Calculated properties

Formula	Symmetry	Case	Theory	Remark	Result	experiment
ZrSSe	P3m1	-	r2SCAN+D3(BJ)	-	formation enthalpy -1.7 eV per atom	-
In₃GaP₄	P3m1	-	r2SCAN+D4+SOC	-	average volume per atom 24 A^3/atom	-
ReGe	P213	-	hybrid DFT (HSE06)	-	calculated energy band gap 0.0 eV	-
TiNbGe	P4/nmm	-	HSEsol	doubtful: it includes the strain energy of another functional's geometry	E − E(P6̄2m) 84.87 meV atom⁻¹	-
Ti₃Au₂Pb	P4/mmm	-	hybrid DFT (HSE06)	-	calculated energy band gap 0.0 eV	-
Heusler Co₂MnGa	-	+1% biaxial strain in the (111) plane	N12	-	D(E) averaged from about 0.2 eV below to about 0.2 eV above EF 0.545 states/eV per atom; Fermi-surface average of vF 1.809 10⁵ m/s; spin polarisation in the vicinity of the Fermi level 74.94 %; maximum local spin moment 2.632 Bohr magnetons; elastic strain energy 2.874 meV atom⁻¹; ⟨σ∥⟩ (tension positive) 4.255 GPa	unstrained Co2MnGa (L21, Fm-3m): ordered moment 3 μB (for Mn)
Ga₄Te₅Se	P1	-	PET-OMat-S (machine-learned potential)	-	K0 22 GPa	-
ScSnN	P6̄m2	-	PET-OMat-S (machine-learned potential)	-	formation enthalpy -0.8 eV per atom	-
Ag2ZnIn	Cmmm	-	DFT (r2SCAN)	-	formation enthalpy 0.0 eV per atom	-
TiMnRhGe	F4̄3m	-0.8% biaxial strain in the (001) plane	LAK	-	calculated Eg^dir 0.750 eV	-
In₂GaB₆	R3̄m	-	r2SCAN+rVV10	-	D(E) averaged from about 0.2 eV below to about 0.2 eV above EF 0.230 states/eV per atom	-
C54-TiSi₂	-	+2.4% uniaxial strain along [001], other dimensions held	hybrid DFT (HSE06)	-	D(E) averaged from about 0.2 eV below to about 0.2 eV above EF 0.306 states/eV per atom	-